Simulation summary

Q: What does DFT-r2SCAN give for trigonal Au1 Ga2 Pt1 (space group P-3m1)?
A: The mean atomic volume is 18 Å³/atom.

Q: What does B3LYP give for YIn(AsO4)2 (space group I-4m2)?
A: The calculated smallest direct gap is 4.51 eV, the calculated electronic band gap Eg with SOC included is 4.51 eV, the calculated density is 5.14 g/cm³ and the signed distance to the hull of all other phases (positive above) is 42 meV/atom.

Q: What does DFT-r2SCAN give for rhombohedral O12 Os1 Sc6 (space group R-3)?
A: The maximum local magnetic moment is 0.87 μB and the μ0M is 0.00 T.

Task: estimate the DFT-r2SCAN result for CsDyO2 (space group P63/mmc).
Answer: mean atomic volume 18 Å³/atom

Task: estimate the DFT-r2SCAN result for monoclinic Gd4 I5 Si1 (space group C2/m).
Answer: calculated density 6.14 g/cm³, signed distance to the hull of all other phases (positive above) 0 meV/atom, atomisation energy per atom 4.07 eV/atom and density of states at the Fermi energy 0.29 per eV per atom

Task: estimate the DFT-r2SCAN result for orthorhombic Fe2 In1 Y6 (space group Immm).
Answer: K0 53 GPa

Task: estimate the DFT-r2SCAN result for trigonal O6 Sc2 Te1 (space group P321).
Answer: position of the hole polaron level relative to the valence band edge 1.92 eV, self-trapping energy of the hole polaron 0.73 eV and O-centered hole polaron level depth 1.92 eV

Q: What does r2SCAN+rVV10 give for tetragonal Cd1 Rb2 Si1 Te4 (space group I-42m)?
A: The net spin moment is 0.0 μB per atom.

Task: estimate the DFT-HSE06 result for monoclinic Nb2 O8 Zn1 Zr1 (space group P2/c).
Answer: calculated smallest direct gap 5.01 eV

Task: estimate the a hydrogen-like model (on r2SCAN+rVV10's band mass) result for Sn vacancy in β-SnSe (space group Cmcm) (remark: a hydrogen-like estimate).
Answer: EA − E_VBM of the defect (HSE06) 0.00 eV and ionisation energy of the defect's deepest level with respect to the nearer band edge (HSE06) 0.00 eV

Task: estimate the DFT-r2SCAN result for triclinic Cu1 Mo3 Nb8 O32 (space group P1).
Answer: shear modulus 41 GPa and Young's modulus 110 GPa

Task: estimate the the study of doping limits (r2SCAN, against HSE06's band edges) result for Ga3AlN4 (space group Pm).
Answer: n-type doping limit below the CBM -0.84 eV and Fermi-level limit for hole doping, measured upward from the top of the valence band 0.29 eV